Q: What does DFT-r2SCAN give for La5C2I9 (P-1)?
A: The theoretical bandgap is 1.6 eV.